Calculated properties

bare monoclinic HfO2(-111), surface O atom (bonded to 2 Hf, and to Al of the adsorbate; level with the adsorbate-free surface's top heavy atom) beside intact adsorbed AlMe3, coverage 0.76 per nm² by r2SCAN+rVV10 → minimum O–Hf bond length 2.03 Å, maximum O–Hf bond length 2.12 Å, O(surface)-Al(adsorbate) bond distance 1.79 Å